Simulation summary

We ran r2SCAN+rVV10 on Ba2VSb2 (Ibam) and found that its net spin moment is 0.60 Bohr magnetons per atom.

When yavapaiite-type BaMo(PO4)2 is calculated with r2SCAN+U, the density is 4.13 g/cm^3 and the E_compound − E_competing phases is -19 meV per atom.

When LiRuIn2 (Fm-3m) is calculated with r²SCAN, the incompressibility is 107 GPa.

When Tl2MoCl5 (#140) is calculated with r2SCAN+U+rVV10, the density is 5.18 g/cm^3.

We ran r²SCAN on Tl2SnO2F2 (I4/mmm) and found that its theoretical direct band gap is 3.34 eV.

We ran r²SCAN on CoCuAl6 (Pmc21) and found that its E_f is -0.23 eV atom⁻¹.

We ran GGA-PBE on BaCaCdSb2 (#36) and found that its density is 5.25 g/cm^3, its E_compound − E_competing phases is -42 meV per atom and its cohesive energy (E_coh) is 2.88 eV atom⁻¹.

We ran r2SCAN+U on LiCo3O5 (#2) and found that its volume is 9.1 Å^3/atom.

When Rb2La2ZnS5 (#156) is calculated with r2SCAN+rVV10, the density is 3.98 g/cm^3, the E_compound − E_competing phases is 69 meV per atom and the cohesive energy (E_coh) is 4.60 eV atom⁻¹.

When IrZnIn2 (#194) is calculated with r²SCAN, the net spin moment is 0.00 Bohr magnetons per atom.

We ran r²SCAN on Ca5Ti2N10 (I4/mmm) and found that its E_f is -1.06 eV atom⁻¹.

When WReB4 (#25) is calculated with r²SCAN, the density is 12.28 g/cm^3, the E_compound − E_competing phases is 39 meV per atom, the cohesive energy (E_coh) is 7.08 eV atom⁻¹ and the DOS(EF) is 0.28 per eV per atom.